Computed values

Mg2TaIr3 (Cmmm)
functional: r²SCAN
tantalum 5d occupation number per atom: 3.9
occupied Ta 5d band center relative to the Fermi level: -4.35 eV
iridium 5d occupation number per atom: 8.3
occupied Ir 5d band center relative to the Fermi level: -3.50 eV

C<sub>18</sub>H<sub>24</sub>CuN<sub>6</sub>O<sub>6</sub> (P-1, No. 2)
functional: r2SCAN+rVV10
nitrogen 2p occupation number per atom: 3.9
occupied N 2p band center relative to the valence band maximum: -5.34 eV
hydrogen 1s occupation number per atom: 0.6
occupied H 1s band center relative to the valence band maximum: -6.54 eV
copper 3d occupation number per atom: 9.3
occupied Cu 3d band center relative to the valence band maximum: -2.69 eV

Fe2RuZnN (P4/mmm)
functional: r²SCAN
iron 3d occupation number per atom: 6.6
occupied Fe 3d band center relative to the Fermi level: -2.99 eV
ruthenium 4d occupation number per atom: 7.4
occupied Ru 4d band center relative to the Fermi level: -2.77 eV
zinc 3d occupation number per atom: 10
occupied Zn 3d band center relative to the Fermi level: -7.47 eV

La-Ag-Al compound La<sub>2</sub>Ag<sub>3</sub>Al (Cm, No. 8)
functional: r²SCAN
lanthanum 5d occupation number per atom: 2.2
occupied La 5d band center relative to the Fermi level: -2.05 eV
lanthanum 4f occupation number per atom: 0.2
occupied La 4f band center relative to the Fermi level: -1.61 eV
silver 4d occupation number per atom: 9.7
occupied Ag 4d band center relative to the Fermi level: -5.19 eV